DFT results

We ran DFT-LDA on rutile TiO2 with 1 Sn for Ti in 8 formula units ((110) film at -2% biaxial strain, space group C2/m, the ideal rutile cell's axes a ≤ b) (remark: the same calculation in PBEsol on the r2SCAN+rVV10 structure missed its lab check) and found that its optical dielectric constant along the a axis is 6.67, its relative permittivity at optical frequencies for E ∥ b is 6.67 and its c-axis electronic dielectric constant is 7.81.
When interstitial O at the Σ5 (210)[001] symmetric tilt grain boundary in fcc Cu (0.14 nm² of GB area per O atom, stretched perpendicular to the GB plane at 0 K, in-plane lattice parameters fixed, bicrystal of 30 sites, 3.6 Å minimum width, GBs 12 Å apart, strain measured from the undoped bicrystal length, tension taken as positive) is calculated with RPBE (remark: a rearranged structure's, as it has already given way in part), the tensile stress at 6% strain is 0.5 GPa, the tensile stress at 9% strain is 4.4 GPa and the tensile stress at 12% strain is 7.3 GPa.
We ran DFT (r2SCAN) on ordered C-for-Al substitution (1 per 8 Al sites) in aluminum nitride (space group P6_3mc, no. 186) (B4 parent lattice, cell formula Al7CN8, cell symmetry P3m1, total charge 0, tensile axis [0001], uniaxial stress conditions) (remark: run without spin, though a magnetic state lies lower at the highest stress; past the peak, where the crystal may have given way) and found that its volumetric strain at a tensile strain of 8.8% is 5.4 %.
When a dangling bond on a Ga atom back-bonded to two As and one O, near the interface between Al2O3 and GaAs(001) terminated by Ga (0.7 Å below interface 1 on the GaAs side, top Al2O3/cation-terminated GaAs(001) interface) is calculated with TASK (remark: one site in one model; the same calculation in HSE06 failed its lab check on Si and SiC), the ε(+1/-1) − E_VBM, GaAs is 1.10 eV.
When the gas-phase dissociation InH2(NMe3) → InH(NMe3) + H is calculated with ωB97M-V//ωB97X-D3(BJ) (remark: not checked against measurements), the bond cleavage energy at 0 K is 1.70 eV.
We ran DFT (r2SCAN) on an O atom (bonded to 2 Ga and 2 Zn; 2.44 Å from the defect) at interstitial H (charge +1; as a hydroxyl; nearest metals Zn at 2.3 Å, Zn at 2.3 Å, Zn at 2.5 Å, In at 2.6 Å and Ga at 2.9 Å) in amorphous InGaZnO4 (a-InGaZnO4) (remark: such values missed their lab check; a learned potential made the glass) and found that its ¹⁷O C_Q is 4.25 MHz and its electric field gradient asymmetry parameter is 0.37.
When an ordered monolayer of the thiol C4H10S (R-SH → RS* + ½ H2, R = butyl) on clean (100) facet of TiN is calculated with r2SCAN+rVV10 on rev-vdW-DF2 geometries (remark: this kind of calculation missed its lab check), the optimal packing density among 3.2, 3.74 and 4.48 (lowest energy per molecule) is 3.20 molecules/nm².
We ran DD-r2SCAN on O on N's site next to interstitial H in BN (space group F-43m) (in its lowest form at each charge) (remark: the pair may not be bound; not checked against measurements) and found that its ε(+2/0) − Ev is 2.91 eV, its pressure derivative of the (+2/0) level position above the valence-band maximum is -1 meV/GPa and its pressure coefficient of the (+2/0) transition level relative to the conduction band, as depth below the CBM is 5 meV/GPa.
We ran r2SCAN + T-matrix and Boltzmann transport on a H dopant on an O site in alpha-alumina (defect charge -1, off-center H resembling an interstitial next to a vacancy, scattering by free carriers excluded, 1e20 defects per cm³) (remark: this method missed its lab check on dopants that give free carriers; the defect's scattering is probably a little low) and found that its average rate of phonon scattering by defects at 2 THz from bond-stiffness changes alone is 1.5 ns⁻¹, its average rate of phonon scattering by defects at 3 THz from bond-stiffness changes alone is 13 ns⁻¹, its average rate of phonon scattering by defects at 4 THz from bond-stiffness changes alone is 160 ns⁻¹, its average rate of phonon scattering by defects at 6 THz from bond-stiffness changes alone is 210 ns⁻¹, its average rate of phonon scattering by defects at 8 THz from bond-stiffness changes alone is 150 ns⁻¹ and its average rate of phonon scattering by defects at 12 THz from bond-stiffness changes alone is 150 ns⁻¹.
We ran RPBE on rescaled r2SCAN geometries on a freestanding 0.66 nm thick membrane with (100) surface orientation, made of cubic cobalt monosilicide (space group P2_13, no. 198) (12-atomic-layer slab, both sides Co/Si-terminated and cleaved 0.87 Å above the next Co/Si plane, top side covered by an ordered O overlayer (5.2 atoms nm⁻²), at 300 K, current parallel to the less conductive in-plane <100> axis) (remark: not checked against measurements; for the clean film: functionals differ widely on its moments; for the clean film: very sensitive to the Fermi level) and found that its ballistic conductance relative to the clean film along the same crystal direction is 0.628.
When the reaction MoCl5 → MoCl4* + Cl* at a full inhibitor layer of butanethiol (bound by BuSH + OH* → C4H9S* + H2O; 5.7 per nm²) on wz-CoO(0001) with 5.7 bridging OH nm⁻², as a model of the native oxide on cobalt (at a gas pressure of 10 Pa, in a 1.40 nm² simulation cell) is calculated with transition-state theory on r2SCAN+rVV10 (remark: not checked against measurements; a higher saddle may lie on the way; a surface atom is drawn up, over an unknown barrier; from a constrained structure, not a true saddle; its electronic state is in doubt; the top may be a constrained point on the way into the layer; with estimated vibrations), the log10 of the frequency factor for reaction of the adsorbed molecule in s⁻¹ at 400 °C is 12.7 and the log10 of the rate constant from the adsorbed state in s⁻¹ at 400 °C is -3.1.
When the gas-phase reaction Al(dmap)I2 → Al(CH3N(CH2)CH2CH(CH3)O)I + HI (dmap: 1-dimethylamino-2-propoxide) is calculated with transition-state theory on ωB97M-V//PBE0-D3(BJ) with Lindemann falloff (remark: this method missed its lab check on main-group rates; the saddle lies below the separated products; a bond opens before this saddle, over an unknown barrier), the log k upper limit (base 10, k in s⁻¹) at 300 °C and 100 Pa N2 is -12.3.